MgPt2In3 (#160) | PBEsol (remark: doubtful: it includes the strain energy of another functional's geometry) | heat of formation -0.52 eV per atom